Relaxed structures from a DFT study of CH3OH adsorbed on Ir(111) precovered with 7.8 CO per nm²

They can include metastable forms and reference structures, such as a clean host or a free molecule. Learned potentials proposed many of the starting structures, and made any amorphous part.

A slab (C9H4Ir96O9), relaxed in rev-vdW-DF2 with the first 64 atoms held:
118
Lattice="10.9144 0 0 -5.4572 9.4522 0 0 0 27.5" pbc="T T F"
Ir 1.364 0.788 6
Ir 4.093 0.788 6
Ir 6.822 0.788 6
Ir 9.55 0.788 6
Ir 0 3.151 6
Ir 2.729 3.151 6
Ir 5.457 3.151 6
Ir 8.186 3.151 6
Ir -1.364 5.514 6
Ir 1.364 5.514 6
Ir 4.093 5.514 6
Ir 6.822 5.514 6
Ir -2.729 7.877 6
Ir 0 7.877 6
Ir 2.729 7.877 6
Ir 5.457 7.877 6
Ir 0 0 8.228
Ir 2.729 0 8.228
Ir 5.457 0 8.228
Ir 8.186 0 8.228
Ir -1.364 2.363 8.228
Ir 1.364 2.363 8.228
Ir 4.093 2.363 8.228
Ir 6.822 2.363 8.228
Ir -2.729 4.726 8.228
Ir 0 4.726 8.228
Ir 2.729 4.726 8.228
Ir 5.457 4.726 8.228
Ir -4.093 7.089 8.228
Ir -1.364 7.089 8.228
Ir 1.364 7.089 8.228
Ir 4.093 7.089 8.228
Ir 0 1.575 10.456
Ir 2.729 1.575 10.456
Ir 5.457 1.575 10.456
Ir 8.186 1.575 10.456
Ir -1.364 3.938 10.456
Ir 1.364 3.938 10.456
Ir 4.093 3.938 10.456
Ir 6.822 3.938 10.456
Ir -2.729 6.301 10.456
Ir 0 6.301 10.456
Ir 2.729 6.301 10.456
Ir 5.457 6.301 10.456
Ir -4.093 8.665 10.456
Ir -1.364 8.665 10.456
Ir 1.364 8.665 10.456
Ir 4.093 8.665 10.456
Ir 1.364 0.788 12.684
Ir 4.093 0.788 12.684
Ir 6.822 0.788 12.684
Ir 9.55 0.788 12.684
Ir 0 3.151 12.684
Ir 2.729 3.151 12.684
Ir 5.457 3.151 12.684
Ir 8.186 3.151 12.684
Ir -1.364 5.514 12.684
Ir 1.364 5.514 12.684
Ir 4.093 5.514 12.684
Ir 6.822 5.514 12.684
Ir -2.729 7.877 12.684
Ir 0 7.877 12.684
Ir 2.729 7.877 12.684
Ir 5.457 7.877 12.684
Ir 2.713 0.005 14.907
Ir 1.367 2.343 14.944
Ir 9.557 2.346 14.884
Ir 4.09 2.357 14.885
Ir 6.831 2.361 14.886
Ir 0 4.714 14.882
Ir 2.736 4.721 14.894
Ir 5.483 4.733 14.908
Ir 8.169 4.73 14.906
Ir -1.383 7.091 14.88
Ir 1.377 7.11 14.89
Ir 4.118 7.104 14.902
Ir -5.445 9.445 14.941
Ir -0.004 9.446 14.883
Ir 2.735 9.439 14.906
Ir 6.821 7.078 14.955
Ir 5.471 1.568 17.03
Ir 8.177 1.569 17.03
Ir -1.341 3.936 17.031
Ir 4.094 3.937 17.032
Ir 0.027 6.29 17.018
Ir 2.724 6.285 17.032
Ir -1.348 8.658 17.031
Ir 1.377 3.986 17.113
Ir -4.053 8.661 17.244
Ir -0.02 1.614 17.285
Ir 2.791 1.604 17.302
Ir 6.839 3.874 17.282
Ir -2.65 6.277 17.29
Ir 5.44 6.259 17.283
Ir 1.318 8.653 17.304
Ir 4.061 8.659 17.261
C -0.177 1.826 19.093
C 3.088 1.768 19.11
C 6.915 3.492 19.089
C -2.287 6.148 19.097
C 5.362 6.065 19.111
C -3.939 8.671 19.088
C 0.955 8.666 19.112
C 3.913 8.655 19.098
O 1.196 4.418 19.45
H 2.467 6.011 19.647
H 0.828 3.688 19.985
O 3.277 1.905 20.247
O -0.238 2.019 20.242
O 6.974 3.225 20.215
C 2.161 5.141 20.246
O -2.043 6.049 20.225
O -3.872 8.677 20.244
O 0.694 8.662 20.241
O 5.331 5.931 20.262
O 3.813 8.647 20.252
H 3.038 4.52 20.475
H 1.679 5.492 21.169

A slab (C9H4Ir96O9), relaxed in rev-vdW-DF2 with the first 64 atoms held:
118
Lattice="10.9144 0 0 -5.4572 9.4522 0 0 0 27.5" pbc="T T F"
Ir 1.364 0.788 6
Ir 4.093 0.788 6
Ir 6.822 0.788 6
Ir 9.55 0.788 6
Ir 0 3.151 6
Ir 2.729 3.151 6
Ir 5.457 3.151 6
Ir 8.186 3.151 6
Ir -1.364 5.514 6
Ir 1.364 5.514 6
Ir 4.093 5.514 6
Ir 6.822 5.514 6
Ir -2.729 7.877 6
Ir 0 7.877 6
Ir 2.729 7.877 6
Ir 5.457 7.877 6
Ir 0 0 8.228
Ir 2.729 0 8.228
Ir 5.457 0 8.228
Ir 8.186 0 8.228
Ir -1.364 2.363 8.228
Ir 1.364 2.363 8.228
Ir 4.093 2.363 8.228
Ir 6.822 2.363 8.228
Ir -2.729 4.726 8.228
Ir 0 4.726 8.228
Ir 2.729 4.726 8.228
Ir 5.457 4.726 8.228
Ir -4.093 7.089 8.228
Ir -1.364 7.089 8.228
Ir 1.364 7.089 8.228
Ir 4.093 7.089 8.228
Ir 0 1.575 10.456
Ir 2.729 1.575 10.456
Ir 5.457 1.575 10.456
Ir 8.186 1.575 10.456
Ir -1.364 3.938 10.456
Ir 1.364 3.938 10.456
Ir 4.093 3.938 10.456
Ir 6.822 3.938 10.456
Ir -2.729 6.301 10.456
Ir 0 6.301 10.456
Ir 2.729 6.301 10.456
Ir 5.457 6.301 10.456
Ir -4.093 8.665 10.456
Ir -1.364 8.665 10.456
Ir 1.364 8.665 10.456
Ir 4.093 8.665 10.456
Ir 1.364 0.788 12.684
Ir 4.093 0.788 12.684
Ir 6.822 0.788 12.684
Ir 9.55 0.788 12.684
Ir 0 3.151 12.684
Ir 2.729 3.151 12.684
Ir 5.457 3.151 12.684
Ir 8.186 3.151 12.684
Ir -1.364 5.514 12.684
Ir 1.364 5.514 12.684
Ir 4.093 5.514 12.684
Ir 6.822 5.514 12.684
Ir -2.729 7.877 12.684
Ir 0 7.877 12.684
Ir 2.729 7.877 12.684
Ir 5.457 7.877 12.684
Ir 2.729 0.004 14.883
Ir 8.204 0.004 14.907
Ir 10.898 0.004 14.907
Ir 1.353 2.371 14.906
Ir 4.087 2.373 14.888
Ir 6.841 2.355 14.878
Ir -2.701 4.726 14.911
Ir 0.003 4.719 14.944
Ir 2.728 4.711 14.911
Ir 5.455 4.713 14.886
Ir -4.076 7.088 14.895
Ir -1.35 7.092 14.947
Ir 1.361 7.074 14.887
Ir 4.085 7.089 14.879
Ir 0.002 9.44 14.881
Ir -1.353 2.349 14.959
Ir 2.748 1.57 17.028
Ir 5.465 1.568 17.021
Ir 6.826 3.943 17.032
Ir 2.75 6.299 17.037
Ir 5.47 6.287 17.029
Ir -4.086 8.638 17.041
Ir 1.371 8.658 17.028
Ir -2.773 6.309 17.115
Ir 0.037 1.531 17.264
Ir 8.135 1.559 17.3
Ir -1.388 3.947 17.26
Ir 1.413 3.933 17.264
Ir 4.156 3.926 17.299
Ir 0.031 6.336 17.279
Ir 4.096 8.596 17.291
Ir -1.368 8.711 17.299
C 0.242 1.287 19.085
C 7.801 1.451 19.112
C 4.461 3.788 19.109
C -1.443 3.933 19.103
C 1.562 3.938 19.103
C 0.191 6.556 19.105
C 4 8.251 19.1
C -1.385 9.144 19.088
O -2.853 6.433 19.419
H -2.829 7.398 19.566
H 6.006 6.27 19.862
H 7.009 4.8 20.093
O 0.369 1.112 20.223
O 7.577 1.373 20.246
O 4.681 3.682 20.243
C 6.977 5.886 20.212
O 0.298 6.719 20.246
O 3.934 8.006 20.231
O -1.421 9.417 20.218
O -1.46 3.899 20.26
O 1.657 3.949 20.256
H 7.145 6.152 21.265

A slab (C9H4Ir96O9), relaxed in rev-vdW-DF2 with the first 64 atoms held:
118
Lattice="10.9144 0 0 -5.4572 9.4522 0 0 0 27.5" pbc="T T F"
Ir 1.364 0.788 6
Ir 4.093 0.788 6
Ir 6.822 0.788 6
Ir 9.55 0.788 6
Ir 0 3.151 6
Ir 2.729 3.151 6
Ir 5.457 3.151 6
Ir 8.186 3.151 6
Ir -1.364 5.514 6
Ir 1.364 5.514 6
Ir 4.093 5.514 6
Ir 6.822 5.514 6
Ir -2.729 7.877 6
Ir 0 7.877 6
Ir 2.729 7.877 6
Ir 5.457 7.877 6
Ir 0 0 8.228
Ir 2.729 0 8.228
Ir 5.457 0 8.228
Ir 8.186 0 8.228
Ir -1.364 2.363 8.228
Ir 1.364 2.363 8.228
Ir 4.093 2.363 8.228
Ir 6.822 2.363 8.228
Ir -2.729 4.726 8.228
Ir 0 4.726 8.228
Ir 2.729 4.726 8.228
Ir 5.457 4.726 8.228
Ir -4.093 7.089 8.228
Ir -1.364 7.089 8.228
Ir 1.364 7.089 8.228
Ir 4.093 7.089 8.228
Ir 0 1.575 10.456
Ir 2.729 1.575 10.456
Ir 5.457 1.575 10.456
Ir 8.186 1.575 10.456
Ir -1.364 3.938 10.456
Ir 1.364 3.938 10.456
Ir 4.093 3.938 10.456
Ir 6.822 3.938 10.456
Ir -2.729 6.301 10.456
Ir 0 6.301 10.456
Ir 2.729 6.301 10.456
Ir 5.457 6.301 10.456
Ir -4.093 8.665 10.456
Ir -1.364 8.665 10.456
Ir 1.364 8.665 10.456
Ir 4.093 8.665 10.456
Ir 1.364 0.788 12.684
Ir 4.093 0.788 12.684
Ir 6.822 0.788 12.684
Ir 9.55 0.788 12.684
Ir 0 3.151 12.684
Ir 2.729 3.151 12.684
Ir 5.457 3.151 12.684
Ir 8.186 3.151 12.684
Ir -1.364 5.514 12.684
Ir 1.364 5.514 12.684
Ir 4.093 5.514 12.684
Ir 6.822 5.514 12.684
Ir -2.729 7.877 12.684
Ir 0 7.877 12.684
Ir 2.729 7.877 12.684
Ir 5.457 7.877 12.684
Ir 1.366 2.342 14.934
Ir -1.351 2.353 14.88
Ir 4.084 2.351 14.886
Ir 6.824 2.364 14.885
Ir -0.008 4.716 14.884
Ir 2.738 4.714 14.89
Ir 5.483 4.732 14.912
Ir 8.167 4.73 14.908
Ir -1.385 7.101 14.898
Ir 1.366 7.09 14.864
Ir 4.124 7.101 14.899
Ir -0.017 9.449 14.882
Ir 2.749 9.451 14.878
Ir -4.086 7.084 14.958
Ir -5.445 9.442 14.951
Ir -2.73 9.445 14.953
Ir 5.485 1.564 17.028
Ir 8.173 1.561 17.026
Ir -1.345 3.934 17.03
Ir 4.089 3.94 17.034
Ir 0.043 6.295 17.023
Ir 2.711 6.295 17.027
Ir 1.377 8.652 17.025
Ir 1.374 3.99 17.108
Ir -4.077 8.662 17.239
Ir -0.029 1.613 17.285
Ir 2.777 1.622 17.302
Ir 6.832 3.866 17.291
Ir -2.671 6.261 17.269
Ir 5.432 6.262 17.282
Ir -1.28 8.663 17.298
Ir 4.037 8.662 17.289
C -0.234 1.813 19.092
C 2.966 1.87 19.114
C 6.847 3.468 19.096
C -2.407 6.046 19.086
C 5.3 6.086 19.11
C -4.05 8.675 19.088
C -0.894 8.673 19.104
C 3.677 8.658 19.099
O 1.129 4.423 19.462
H 2.291 6.098 19.658
H 0.81 3.674 20.001
O -0.339 1.986 20.24
O 6.855 3.192 20.221
O -2.232 5.897 20.221
O 3.436 8.649 20.232
O -4.032 8.688 20.244
O -0.633 8.686 20.232
O 3.082 2.044 20.256
C 2.023 5.223 20.267
O 5.227 5.968 20.261
H 2.928 4.663 20.536
H 1.492 5.563 21.168

A slab (C9H4Ir96O9), relaxed in rev-vdW-DF2 with the first 64 atoms held:
118
Lattice="10.9144 0 0 -5.4572 9.4522 0 0 0 27.5" pbc="T T F"
Ir 1.364 0.788 6
Ir 4.093 0.788 6
Ir 6.822 0.788 6
Ir 9.55 0.788 6
Ir 0 3.151 6
Ir 2.729 3.151 6
Ir 5.457 3.151 6
Ir 8.186 3.151 6
Ir -1.364 5.514 6
Ir 1.364 5.514 6
Ir 4.093 5.514 6
Ir 6.822 5.514 6
Ir -2.729 7.877 6
Ir 0 7.877 6
Ir 2.729 7.877 6
Ir 5.457 7.877 6
Ir 0 0 8.228
Ir 2.729 0 8.228
Ir 5.457 0 8.228
Ir 8.186 0 8.228
Ir -1.364 2.363 8.228
Ir 1.364 2.363 8.228
Ir 4.093 2.363 8.228
Ir 6.822 2.363 8.228
Ir -2.729 4.726 8.228
Ir 0 4.726 8.228
Ir 2.729 4.726 8.228
Ir 5.457 4.726 8.228
Ir -4.093 7.089 8.228
Ir -1.364 7.089 8.228
Ir 1.364 7.089 8.228
Ir 4.093 7.089 8.228
Ir 0 1.575 10.456
Ir 2.729 1.575 10.456
Ir 5.457 1.575 10.456
Ir 8.186 1.575 10.456
Ir -1.364 3.938 10.456
Ir 1.364 3.938 10.456
Ir 4.093 3.938 10.456
Ir 6.822 3.938 10.456
Ir -2.729 6.301 10.456
Ir 0 6.301 10.456
Ir 2.729 6.301 10.456
Ir 5.457 6.301 10.456
Ir -4.093 8.665 10.456
Ir -1.364 8.665 10.456
Ir 1.364 8.665 10.456
Ir 4.093 8.665 10.456
Ir 1.364 0.788 12.684
Ir 4.093 0.788 12.684
Ir 6.822 0.788 12.684
Ir 9.55 0.788 12.684
Ir 0 3.151 12.684
Ir 2.729 3.151 12.684
Ir 5.457 3.151 12.684
Ir 8.186 3.151 12.684
Ir -1.364 5.514 12.684
Ir 1.364 5.514 12.684
Ir 4.093 5.514 12.684
Ir 6.822 5.514 12.684
Ir -2.729 7.877 12.684
Ir 0 7.877 12.684
Ir 2.729 7.877 12.684
Ir 5.457 7.877 12.684
Ir 10.899 0.01 14.899
Ir 6.844 2.345 14.882
Ir 1.356 2.361 14.88
Ir 4.105 2.36 14.884
Ir -2.712 4.717 14.909
Ir 0.004 4.727 14.894
Ir 2.74 4.723 14.901
Ir 5.445 4.716 14.898
Ir -1.356 7.103 14.925
Ir 1.375 7.097 14.909
Ir 4.071 7.088 14.912
Ir 6.819 7.085 14.893
Ir -2.725 9.45 14.876
Ir 0.013 9.444 14.895
Ir -1.355 2.352 14.952
Ir 2.747 9.445 14.954
Ir 2.744 1.584 17.023
Ir 5.464 1.577 17.027
Ir 1.388 3.923 17.031
Ir 6.826 3.946 17.042
Ir 0.002 6.299 17.044
Ir 5.479 6.277 17.039
Ir -4.084 8.644 17.027
Ir -2.761 6.302 17.11
Ir 0.074 1.574 17.289
Ir 8.169 1.606 17.272
Ir 4.134 3.891 17.299
Ir -1.334 3.984 17.285
Ir 2.721 6.252 17.278
Ir 4.14 8.63 17.265
Ir -1.398 8.676 17.287
Ir 1.346 8.657 17.266
C 0.451 1.573 19.098
C 8.067 1.776 19.107
C 4.284 3.581 19.109
C -1.061 4.206 19.098
C 2.559 6 19.099
C 4.364 8.465 19.088
C 1.234 8.627 19.106
C -1.669 8.971 19.076
O -2.912 6.298 19.442
H -2.894 7.22 19.762
H 7.047 4.534 19.891
H 5.979 5.976 19.945
O 0.705 1.577 20.228
O 4.412 3.365 20.24
O -0.849 4.33 20.229
C 6.982 5.589 20.183
O 2.451 5.818 20.237
O 4.512 8.344 20.232
O -1.903 9.124 20.207
O 8.015 1.901 20.257
O 1.167 8.607 20.261
H 7.191 5.689 21.258

A slab (C8Ir96O8), relaxed in rev-vdW-DF2 with the first 64 atoms held:
112
Lattice="10.9144 0 0 -5.4572 9.4522 0 0 0 27.5" pbc="T T F"
Ir 1.364 0.788 6
Ir 4.093 0.788 6
Ir 6.822 0.788 6
Ir 9.55 0.788 6
Ir 0 3.151 6
Ir 2.729 3.151 6
Ir 5.457 3.151 6
Ir 8.186 3.151 6
Ir -1.364 5.514 6
Ir 1.364 5.514 6
Ir 4.093 5.514 6
Ir 6.822 5.514 6
Ir -2.729 7.877 6
Ir 0 7.877 6
Ir 2.729 7.877 6
Ir 5.457 7.877 6
Ir 0 0 8.228
Ir 2.729 0 8.228
Ir 5.457 0 8.228
Ir 8.186 0 8.228
Ir -1.364 2.363 8.228
Ir 1.364 2.363 8.228
Ir 4.093 2.363 8.228
Ir 6.822 2.363 8.228
Ir -2.729 4.726 8.228
Ir 0 4.726 8.228
Ir 2.729 4.726 8.228
Ir 5.457 4.726 8.228
Ir -4.093 7.089 8.228
Ir -1.364 7.089 8.228
Ir 1.364 7.089 8.228
Ir 4.093 7.089 8.228
Ir 0 1.575 10.456
Ir 2.729 1.575 10.456
Ir 5.457 1.575 10.456
Ir 8.186 1.575 10.456
Ir -1.364 3.938 10.456
Ir 1.364 3.938 10.456
Ir 4.093 3.938 10.456
Ir 6.822 3.938 10.456
Ir -2.729 6.301 10.456
Ir 0 6.301 10.456
Ir 2.729 6.301 10.456
Ir 5.457 6.301 10.456
Ir -4.093 8.665 10.456
Ir -1.364 8.665 10.456
Ir 1.364 8.665 10.456
Ir 4.093 8.665 10.456
Ir 1.364 0.788 12.684
Ir 4.093 0.788 12.684
Ir 6.822 0.788 12.684
Ir 9.55 0.788 12.684
Ir 0 3.151 12.684
Ir 2.729 3.151 12.684
Ir 5.457 3.151 12.684
Ir 8.186 3.151 12.684
Ir -1.364 5.514 12.684
Ir 1.364 5.514 12.684
Ir 4.093 5.514 12.684
Ir 6.822 5.514 12.684
Ir -2.729 7.877 12.684
Ir 0 7.877 12.684
Ir 2.729 7.877 12.684
Ir 5.457 7.877 12.684
Ir 2.727 0.008 14.886
Ir 8.204 0.003 14.91
Ir 10.898 0.005 14.914
Ir 1.353 2.369 14.911
Ir 4.088 2.376 14.896
Ir 6.84 2.354 14.885
Ir -2.701 4.718 14.888
Ir 0.005 4.716 14.945
Ir 2.729 4.712 14.913
Ir 5.455 4.713 14.886
Ir -4.082 7.091 14.881
Ir -1.342 7.092 14.922
Ir 1.363 7.075 14.891
Ir 4.087 7.088 14.883
Ir -0.003 9.439 14.892
Ir -1.355 2.352 14.965
Ir 2.753 1.571 17.035
Ir 5.46 1.563 17.03
Ir 6.832 3.952 17.032
Ir -2.759 6.31 17.048
Ir 2.752 6.299 17.039
Ir 5.492 6.291 17.034
Ir -4.079 8.621 17.048
Ir 1.368 8.66 17.034
Ir 0.037 1.534 17.259
Ir 8.136 1.559 17.302
Ir 1.413 3.932 17.264
Ir 4.16 3.933 17.297
Ir -1.398 3.961 17.265
Ir 0.026 6.34 17.276
Ir 4.102 8.595 17.29
Ir -1.382 8.696 17.304
C 0.176 1.337 19.095
C 7.823 1.455 19.12
C 1.549 3.933 19.107
C 4.513 3.926 19.113
C -1.582 4.086 19.103
C 0.204 6.564 19.103
C 4.028 8.232 19.102
C -1.572 8.963 19.122
O 0.249 1.203 20.24
O 4.767 3.917 20.24
O 0.324 6.726 20.241
O 3.97 7.978 20.229
O 7.615 1.377 20.255
O 1.637 3.942 20.259
O -1.695 4.161 20.251
O -1.712 9.149 20.254
